Simulation summary

SrScS2 [R-3m], using the CaScS2 cell parameters by DFT (LDA) => calculated bandgap 0.00 eV
Hg3Zn5S5Se3 [P3m1], ε_biax = +1% in the (0001) plane by DFT-HSE06 => calculated bandgap 0.78 eV
FeV2TeO5 [Cm] by HISS => calculated bandgap 0.00 eV
Pt7Ni [Fm-3m], -3% axial strain in the [111] direction by HSEsol => calculated bandgap 0.00 eV
C2H6N10S2 [P-1] by HISS => calculated bandgap 3.74 eV
M'-LuTaO4, ε_biax = -1% in the (100) plane by DFT-HSE06 => calculated bandgap 5.64 eV
Ba3HfMn2O9 [P-3m1] by DD-r2SCANH => calculated bandgap 2.65 eV
C48H20Cl4 [P-1] by HSE06+D3(BJ) => calculated bandgap 2.72 eV
CsRbCaFeH6 [P3m1] by DFT-HSE06 => calculated bandgap 2.22 eV
Y4N2STeSe [P-1], P-1 ordered phase, 80% dissimilar pairs by M06-SX => calculated bandgap 2.41 eV
cinnabar-type HgSe, +3.6% [11-20]/[1-100] shear strain by evGW@r2SCAN => calculated bandgap 1.68 eV [expt.: unstrained HgSe (F-43m): band gap = 0.0 eV (zero-gap material)]
TlFeH6 [R-3] by DFT-HSE06 (remark: not the ground state) => calculated bandgap 0.00 eV
SnTiVN4 [Cmc21] by DFT-HSE06 => calculated bandgap 0.00 eV
La2FeAlO6 [C2/m] by DFT-PBEsol (remark: doubtful: two programs disagree under PBEsol) => calculated bandgap 0.38 eV
V3C2 [Cmcm] by HISS => calculated bandgap 0.00 eV
PbNb6O16 [Amm2] by DFT-HSE06 => calculated bandgap 2.97 eV